* Sr₂GeAsN (space group P2₁/m): r2SCAN √⟨u²⟩ per Cartesian component for Sr at 0 K 0.044 angstrom, √⟨u²⟩ per Cartesian component for Ge at 0 K 0.042 angstrom, √⟨u²⟩ per Cartesian component for As at 0 K 0.046 angstrom, √⟨u²⟩ per Cartesian component for N at 0 K 0.064 angstrom